otherwise adsorbate-free Si(001)(2×1), band of the bend of SnH bonded to three Si (2 modes per cell) at the reacting site before the step H* + H* → H2(g) (at the two atoms of one dimer (Si-H and Sn-H)), cell area 2.4 nm²
functional: rev-vdW-DF2
remark: not checked against measurements
out-of-plane IR intensity per cell: 0.5 km/mol

AlAs, vanadium incorporated on the aluminum sublattice, μ_tot(q = 0) = 2 μB, μ_tot(q = -1) = 3 μB
functional: HISS
remark: this method missed its lab check
(0/1-) acceptor level above the valence band: 1.63 eV
(0/1-) acceptor level below the conduction band: 0.75 eV

HfO2(-111) (monoclinic, clean surface), F atom (in CF; bonded to C) of reacted CF2 (split into CF (on Hf and O) and F (on Hf)), coverage = 0.76/nm2
functional: PBEsol ΔSCF on r2SCAN+rVV10 geometries
remark: its lab check passed, but had no case like this; other products may be lower
F 1s core-level binding energy (CLBE, from the surface's pre-adsorption vacuum level, aligned to one measured peak): 692.21 eV

the aqueous oxidation of the Si-H bond of Si(SiH3)(SnH3)(OH)-H (a cluster model of SiGeSn) by peracetic acid, 3 further explicit waters, etchant at 1 mol/L, multistep oxidation
functional: LC-ωPBE-D3(BJ)/SMD//B3LYP-D4
remark: this method missed its lab check; the change with temperature is unreliable
lg(k/s⁻¹) per bond from Eyring theory at 80 °C and c(etchant) = 1 mol/L: -5.7

RuTi (space group Pm-3m), Fe on Ru's site
functional: PBEsol on r2SCAN geometries
remark: not checked against measurements
Fe impurity formation energy, referenced to bulk Fe and bulk Ru: 0.67 eV

amorphous ternary oxide containing indium and gallium in a mole ratio of 2 to 1, O atom (bonded to 3 In; 2.92 Å from the defect) at an O vacancy holding one H (charge +1; as H on metal; the missing O was bonded to 2 In and 1 Ga; nearest metals Ga at 2.0 Å, In at 2.1 Å, In at 2.2 Å, In at 3.4 Å and In at 3.6 Å)
functional: r2SCAN
remark: not checked against measurements; a learned potential made the glass; includes a lasting rearrangement of the glass; without the cell's charged background, about 0.2 eV higher per unit of positive charge; with the core hole its sign may differ
O 1s XPS binding energy shift (initial-state approximation) referenced to the mean of all O sites in the defect-free film: -0.02 eV
O 1s binding energy shift in the initial-state approximation, relative to the same atom without the defect: 0.06 eV

IrO2 (space group No. 136), V_O–N complex
functional: r2SCAN+rVV10 on rescaled r2SCAN geometries
remark: not checked against measurements
log10 of the vacancy concentration per host atom required to trap 50% of the N at 100 °C: -76.7
log10 of the vacancy concentration per host atom required to trap 50% of the N at 400 °C: -42.5
log10 of the vacancy concentration per host atom required to trap 50% of the N at 800 °C: -26.6

stepped Ir(100) surface with a single Mg adatom at a close-packed step
functional: r2SCAN+rVV10
relative energy of the lower-edge step site (terrace = 0): -0.312 eV